cubic Pb3 Pu1 (Pm-3m) / r²SCAN / Pu spin moment magnitude (with SOC): 5.16 μ_B
Tutton salt Tl2Co(SeO4)2·6H2O / r2SCAN+U / Co spin moment magnitude (with SOC): 2.64 μ_B / spin contribution to the total magnetic moment with SOC: 3.00 μB per formula unit
monoclinic Ca2 Na1 O6 Pu1 (P2_1/c) / r2SCAN+U / Pu spin moment magnitude (with SOC): 1.12 μ_B / spin contribution to the total magnetic moment with SOC: 0.97 μB per formula unit
monoclinic Am1 K1 S4 Si1 (P2_1) / r2SCAN+rVV10 / Am spin moment magnitude (with SOC): 5.68 μ_B / spin contribution to the total magnetic moment with SOC: 5.85 μB per formula unit
Rb2NaMnI6 (R-3m) / r2SCAN+U+rVV10 / Mn spin moment magnitude (with SOC): 4.42 μ_B
orthorhombic Co3 Ir1 (Pmmm) / r²SCAN / Co spin moment magnitude (with SOC): 2.07 μ_B / Ir spin moment magnitude (with SOC): 0.81 μ_B / spin contribution to the total magnetic moment with SOC: 6.73 μB per formula unit
monoclinic C4H16ClN8NpO6 (C2/c) / r2SCAN+rVV10 / Np spin moment magnitude (with SOC): 1.44 μ_B / spin contribution to the total magnetic moment with SOC: 1.87 μB per formula unit
orthorhombic Fe5 Pd6 Pt1 (Immm) / r²SCAN / Fe spin moment magnitude (with SOC): 3.33 μ_B / Pd spin moment magnitude (with SOC): 0.37 μ_B / Pt spin moment magnitude (with SOC): 0.37 μ_B / spin contribution to the total magnetic moment with SOC: 18.51 μB per formula unit
RaMn(SO4)2 (C2/m) / r2SCAN+U / Mn spin moment magnitude (with SOC): 4.25 μ_B
Sc2In3UTe6 (C2/m) / r2SCAN+rVV10 / U spin moment magnitude (with SOC): 2.56 μ_B / spin contribution to the total magnetic moment with SOC: 2.89 μB per formula unit
monoclinic Ag2 Cr1 Te6 V2 (C2/m) / r2SCAN+rVV10 / Cr spin moment magnitude (with SOC): 3.20 μ_B / V spin moment magnitude (with SOC): 2.03 μ_B / Te spin moment magnitude (with SOC): 0.14 μ_B / spin contribution to the total magnetic moment with SOC: 6.81 μB per formula unit
AuPu(PO4)2 (C2/m) / r²SCAN / Au spin moment magnitude (with SOC): 0.26 μ_B / Pu spin moment magnitude (with SOC): 3.32 μ_B / spin contribution to the total magnetic moment with SOC: 2.91 μB per formula unit
CuMg3Sn2S8 (Imm2) / r²SCAN / Cu spin moment magnitude (with SOC): 0.33 μ_B / spin contribution to the total magnetic moment with SOC: 0.98 μB per formula unit
Sr2US4 (Pbam) / r2SCAN+rVV10 / U spin moment magnitude (with SOC): 1.78 μ_B / spin contribution to the total magnetic moment with SOC: 1.89 μB per formula unit
rhombohedral Ba4 K1 Np3 O12 (R-3) / r2SCAN+U / Np spin moment magnitude (with SOC): 1.58 μ_B / spin contribution to the total magnetic moment with SOC: 5.64 μB per formula unit
TaNbSe4 (P-6m2) / r2SCAN+rVV10 / Ta spin moment magnitude (with SOC): 0.41 μ_B / Nb spin moment magnitude (with SOC): 0.53 μ_B / spin contribution to the total magnetic moment with SOC: 1.66 μB per formula unit
Ra2AlCmO5 (P21/m) / r²SCAN / Cm-site μ_spin magnitude (incl. SO coupling): 6.10 μ_B
tetragonal Gd1 I1 O4 Sb2 (P4/mmm) / r²SCAN / Gd spin moment magnitude (with SOC): 6.86 μ_B
CsMgNpTe3 (Cmcm) / r2SCAN+rVV10 / Np spin moment magnitude (with SOC): 3.72 μ_B / spin contribution to the total magnetic moment with SOC: 3.88 μB per formula unit
rhombohedral Mn2 O24 P6 Ti3 W1 (R3) / r2SCAN+U / Mn spin moment magnitude (with SOC): 4.35 μ_B / W spin moment magnitude (with SOC): 1.43 μ_B / spin contribution to the total magnetic moment with SOC: 3.96 μB per formula unit
orthorhombic Co1 Hf3 N1 (Cmcm) / r²SCAN / Co spin moment magnitude (with SOC): 0.96 μ_B / spin contribution to the total magnetic moment with SOC: 0.71 μB per formula unit
orthorhombic Mn6 Pt1 Rh5 (Immm) / r²SCAN / Mn spin moment magnitude (with SOC): 3.92 μ_B / Pt spin moment magnitude (with SOC): 0.42 μ_B
hexagonal perovskite Ba3Cr2WO9 / r2SCAN+U / Cr spin moment magnitude (with SOC): 2.33 μ_B
NbFeIrAl (F-43m) / r²SCAN / Fe spin moment magnitude (with SOC): 2.12 μ_B